Computed values

Formula  Case  Method  Remark  Result
isolated slab with 8 metal-atom layers built from bulk ferroelectric Pca21 Hf0.5Zr0.5O2 in the (101) orientation  polar axis c, Hf and Zr in alternate planes, at -1.5% biaxial strain, with 1 × (OH⁻ added on the positive face and H⁺ added on the negative face) per 36 Å² cell  r²SCAN+rVV10  not checked against measurements; sensitive to the arrangement of H  vacuum level offset ΔE_vac (positive polar face minus negative polar face) 0.03 eV
isolated slab with 6 metal-atom layers built from bulk ferroelectric Pca21 ZrO2 in the (001) orientation  polar direction c, O exchanged for NH at a coverage of 2 per 27 Å² per face, face signs follow the as-cut polarization  r²SCAN on r²SCAN+rVV10 geometries  not checked against measurements; the film left that phase as it relaxed, and what it became depends on the search; sensitive to the arrangement of H  vacuum level offset ΔE_vac (positive polar face minus negative polar face) 0.00 eV
isolated slab with 8 metal-atom layers built from bulk ferroelectric Pca21 HfO2 in the (011) orientation  polar c axis, +1.5% in-plane biaxial strain, 1 OH⁻ on the P+ face and 1 H⁺ on the P− face per 38 Å²  r²SCAN+rVV10  not checked against measurements; sensitive to the arrangement of H  vacuum level offset ΔE_vac (positive polar face minus negative polar face) 1.56 eV; change in ionization potential relative to the bare film (from the bulk VBM, averaged over both surfaces) 0.48 eV